Calculated properties

According to LDA on r2SCAN+rVV10 geometries, a free-standing (0001)-cut membrane of corundum-structured Al2O3 (R-3c) comprising 7 cationic layers (indexed on a 4.8 × 4.8 × 13.0 Å cell, 2×2 cell, bare, doped with 1 Ga for Al per 78 Å² cell, dopants in the outermost cation layer) (remark: the same calculation in r2SCAN+rVV10 missed its lab check) has a segregation energy per Ga atom from the film center, negative if favored of -0.614 eV per Ga.